Computed values

## K$_6$MnGa$_3$O$_8$(OH)$_4$F$_2$ (P1)
DFT-r2SCAN results
formation energy: -1.83 eV/atom

## Sr3IrO5 (C2/c)
DFT-r2SCAN results
formation energy: -2.35 eV/atom

## Fe$_4$Co$_9$Be$_3$ (P4/mmm)
revTPSS results
formation energy: -0.12 eV/atom

## As$_2$TeS$_2$ (Pnma)
r2SCAN+rVV10 results
formation energy: -0.04 eV/atom

## TiGeF$_8$ (R$\bar{3}$)
DFT-r2SCAN results
formation energy: -3.05 eV/atom

## Ga$_2$O(CN$_2$)$_2$ (P4$_2$/mnm)
r2SCAN+rVV10 results
formation energy: -0.26 eV/atom

## FeGa$_2$S$_5$ (Pmn2$_1$)
HSE06+D3 results
formation energy: -0.68 eV/atom

## MgAu$_2$S$_2$ (P$\bar{1}$)
r2SCAN+rVV10 results
formation energy: -0.67 eV/atom